Computed values

constrained RPA (on PBEsol's bands without spin) predicts that double perovskite WCoBa2O6 has a repulsion U in the frontier d bands by constrained RPA of 3.1 eV, a Hund's coupling J in the frontier d bands by constrained RPA of 0.50 eV, a ratio U/W of the frontier d bands by constrained RPA of 1.70 and a ratio of the cost of moving an electron between two ions to its orbitals' spread by hopping of 2.19.

r²SCAN predicts that Fe2PrBaO6 (I4/mmm) (remark: 4f moments left out) has a largest atomic moment of 3.73 μB, a magnetisation of 0.38 T, a size of the spin polarisation at Fermi level of 22 % and a lead of parallel spins over the best other order of -39 meV per magnetic atom.